Simulation summary

When monoclinic ordered Ca2AsBr0.25Cl0.25I0.5 (space group P2/m, No. 10) is calculated with PBE0-1/3 (remark: doubtful: it includes the strain energy of another functional's geometry), the enthalpy of mixing ΔH<sub>mix</sub> from the R-3m end members Ca<sub>4</sub>As<sub>2</sub>BrI and Ca<sub>4</sub>As<sub>2</sub>ClI is 1.184 meV per atom.
When aluminum substituting for gallium (Al<sub>Ga</sub>) (8-fold site) in rhombohedral MgNi<sub>4</sub>Ga<sub>3</sub> (space group R-3m, #166) (1/12 substitution) is calculated with r2SCAN+SOC (remark: doubtful: it includes the strain energy of another functional's geometry), the substitution energy E<sub>sub</sub> is -0.6 eV.
We ran PBEsol on a neutral copper vacancy (V<sub>Cu</sub>) in tetragonal Ti<sub>5</sub>MoCu<sub>2</sub> (space group I4/mmm, #139) (cell size N<sub>atoms</sub> = 32) and found that its density of states within about 0.4 eV of the Fermi energy is 1.319 states/eV per atom.
When tetragonal MgPtAl<sub>5</sub> (space group P4/mmm, #123) is calculated with OFR2, the density of states within about 0.4 eV of the Fermi energy is 0.332 states/eV per atom.
When monoclinic Ca<sub>7</sub>CuPt<sub>2</sub>O<sub>12</sub> (space group C2, #5) is calculated with r2SCAN+D3(BJ)-ATM, the highest spin magnetic moment among all atomic sites is 0.626 Bohr magnetons.
When Mn substituting for Ti in ScTiIr (space group P31m) (1 in 9) is calculated with MACE-MPA-0 (machine-learned potential), the substitution energy E<sub>sub</sub> is 0.4 eV.
When manganese substituting for copper (Mn<sub>Cu</sub>) (site 2 of 2) in enargite-type copper selenophosphate (1/12 substitution) is calculated with r2SCAN+rVV10, the net spin magnetic moment per cell is 4 Bohr magnetons and the highest spin magnetic moment among all atomic sites is 4.143 Bohr magnetons.
When rhombohedral Hf<sub>3</sub>NbN<sub>4</sub> (space group R-3m, #166) is calculated with PBEsol, the formation energy per atom is -1.7 eV atom⁻¹.